Calculated properties

formula & symmetry & functional & result \\
\hline
orthorhombic La$_2$SbSe & Imma & SevenNet-0 (machine-learned potential) & shear modulus (Hill average) 20.47 GPa; Young's modulus (Hill average) 54.94 GPa; highest zone-centre vibration of the computed cell 141.4 cm⁻¹; energy relative to the P4/mmm order -18.77 meV/atom; Poisson's ratio (Hill average) 0.342; longitudinal speed of sound in a polycrystal 3.701 km/s \\
trigonal Zn$_5$MgTe$_6$ & P3m1 & SevenNet-0 (machine-learned potential) & lowest optical phonon at the zone centre (negative if imaginary) 22.20 cm⁻¹ \\